Simulation summary

harmonic transition-state theory on r²SCAN+rVV10//rev-vdW-DF2 gives the reaction Hf(CH3)Cp2* → HfCp2* + CH3* on Hf/N-terminated HfN(100) (remark: the same calculation in rev-vdW-DF2 missed its lab check on barriers; the saddle has no imaginary mode on a rigid slab) a 200 °C forward rate constant, log10(k/s⁻¹) of 8.7, a 300 °C forward rate constant, log10(k/s⁻¹) of 9.5, a 400 °C forward rate constant, log10(k/s⁻¹) of 10.0 and a log10 of the reverse rate coefficient in s⁻¹ per surface site at 300 °C, for unit coverages of the reacting species of 5.0.
harmonic transition-state theory on r²SCAN+rVV10//rev-vdW-DF2 predicts that the reaction N2H4* → NH2NH* + H* on Ru(10-15) precovered with 0.6 cymene per nm² (1.69 nm² cell, cymene: p-cymene) (remark: the same calculation in rev-vdW-DF2 missed its lab check on clean surfaces' barriers; the search may have missed a lower arrangement of the layer; any barrier to entering the layer is left out) has a log10 of the unblocked reaction probability per gas-surface encounter at 300 °C (no blocking by the layer) of 0.0.
r2SCAN predicts that a near-interface Ga dangling bond backed by three As, Al2O3 on In0.5Ga0.5As(110) (0.8 Å into the In0.5Ga0.5As from interface 2, the lower (110) face of In0.5Ga0.5As against Al2O3, total charge 0, reaction: Ga• + H2 → Ga-H + H) (remark: one path at one site in one model; may include a change elsewhere in the stack; not checked against measurements) has a total-energy change from separated reactants to separated products of 1.58 eV.
HSE06 predicts that a defect pair of interstitial fluorine and niobium at the hafnium position (F_{i}–Nb_{Hf}) in monoclinic hafnia (space group No. 14) (lowest-energy structure taken separately for each charge) (remark: the supercell may bias an open shell's anisotropy; not checked against measurements) has a (0/-1) charge transition level above the VBM at -1.5% hydrostatic volume change of 4.002 eV, a (0/-1) charge transition level above the VBM at +1.5% hydrostatic volume change of 3.920 eV, a defect level E(0/-1) − E_v, (001) biaxial strain of -2% of 4.124 eV, a thermodynamic transition level ε(0/-1) relative to the valence band maximum, uniaxial stress along [100] giving -1% strain of 4.002 eV and a thermodynamic transition level ε(0/-1) relative to the valence band maximum, uniaxial stress along [100] giving +1% strain of 3.904 eV.